When Al at the Σ7 (111) twist grain boundary in fcc Cu (solute in place of Cu, solute density per area 2.58 nm⁻²) is calculated with r2SCAN (remark: the solute changed the boundary's structure), the shortest Al-Cu distance is 2.50 Å, the Bader charge of the Al solute is 1.70 e and the expansion normal to the boundary, relative to the clean one is 0.03 Å.